Simulation summary

Crystal; Space group; System; Method; Remark; Minimum Ti–O distance at maximum stress among atoms that are neighbors in the unstrained crystal [Å]; Largest separation of initially neighbouring titanium and oxygen atoms at the highest stress reached [Å]
tetragonal TiO₂; I4₁/amd; anatase, [001] tension, other stress components zero; DFT-r2SCAN; past the first instability in r2SCAN; 1.89; 2.28